PBEsol ΔSCF on r2SCAN+rVV10 geometries predicts that a surface Zn atom (bonded to 2 F and O, and to Cl of the adsorbate; 1.4 Å below the adsorbate-free surface's top heavy atom) beside intact adsorbed HfCl4 on wurtzite ZnO(101̄0) face after fluorination to 11.9 F atoms per nm² (θ = 0.75 nm⁻²) (remark: its lab check passed, but had no case like this; the surface is metastable, as it has a lower form; at best metastable, as a reacted form is lower; a bond of the surface opens) has a Zn 2p3/2 CLS relative to the substrate component of 1.10 eV.